Computed values

Formula, Space group, Case, Theory, Remark, Result
wurtzite GaN, P63mc, "F on N's site next to P on N's site, charge +2, atom: F with 4 Ga at 2.17 to 2.24 Å, part of the defect", r²SCAN ΔSCF, "such values missed their lab check, which had only other elements", core-level F 1s binding-energy shift (relative to F on N's site at charge +2) -0.11 eV; initial-state part of the F 1s shift (relative to F on N's site at charge +2) -0.07 eV; final-state (screening) part of the F 1s shift (relative to F on N's site at charge +2) -0.04 eV
"Si(100)-(2×1) with every dimer capped by one OH and one H, the OH groups aligned on one side of the row", -, "F atom (bonded to Si of the surface; one of 2 alike) of reacted SF6 (split into F4S (with no bond to the surface) and 2 × F (on Si)), surface concentration Γ = 0.85 nm⁻²", r²SCAN ΔSCF on r²SCAN+rVV10 geometries, not checked against measurements; other products may be lower, core-level F 1s binding-energy shift (relative to F bonded to S in gaseous SF6) -4.72 eV; initial-state part of the F 1s shift (relative to F bonded to S in gaseous SF6) -2.31 eV; final-state (screening) part of the F 1s shift (relative to F bonded to S in gaseous SF6) -2.41 eV
bare NiAl(110), -, "F atom (bonded to Al of the surface) of reacted NF3 (split into N (on Al and Ni) and 3 × F (on Al)), coverage 1.08 per nm²", r²SCAN ΔSCF on r²SCAN+rVV10 geometries, not checked against measurements; other products may be lower, "core-level F 1s binding-energy shift (relative to F bonded to N in gaseous NF3, after adding the adsorbate-free surface's work function) -6.49 eV; initial-state part of the F 1s shift (relative to F bonded to N in gaseous NF3, after adding the adsorbate-free surface's work function) -3.95 eV; final-state (screening) part of the F 1s shift (relative to F bonded to N in gaseous NF3, after adding the adsorbate-free surface's work function) -2.54 eV"
"bare, unpassivated amorphous InGaZnO4", -, "F atom (bonded to C; F-C 1.39 Å) of intact adsorbed hexafluorobutadiene, surface concentration Γ = 0.86 nm⁻²", HSE06 ΔSCF on r²SCAN+rVV10 geometries, "not checked against measurements; one small patch, and a learned potential made the glass; a bond of the surface opens", "core-level F 1s binding-energy shift (relative to F bonded to C in gaseous C4F6, 1.35 Å from its heavy neighbour) -2.31 eV"